Computed values

gaseous SnHBr3⁺, doublet, cation of: tribromohydridotin by ωB97X-D3(BJ) -> max. bond angle Br-Sn-H 124 degrees
an isolated pair of neutral Rb and Cs atoms, lowest electronic state found, relative to the separate atoms by scalar-relativistic r2SCAN (remark: not checked against measurements) -> interaction energy at a separation of 0.8 Å 617.3 eV, interaction energy at a separation of 0.9 Å 398.6 eV, interaction energy at a separation of 1 Å 270.5 eV, interaction energy at a separation of 1.1 Å 189.7 eV, interaction energy at a separation of 1.2 Å 135.3 eV, interaction energy at a separation of 1.3 Å 97.42 eV